Q: What does r²SCAN+rVV10 give for a full inhibitor layer of butanethiol (bound by BuSH + OH* → C4H9S* + H2O) on amorphous HfO2 with 6.7 OH per nm² (1.19 nm² cell, 3.3 molecules per nm²) (remark: one patch of a glass that a learned potential made)?
A: The mean length of the S-Hf bonds to the surface is 2.65 Å, the mean Bader charge of a molecule's largest adsorbed fragment is -0.60 e and the change in the cell's dipole moment from the uninhibited surface (positive if its positive end points outward) is -0.24 e Å.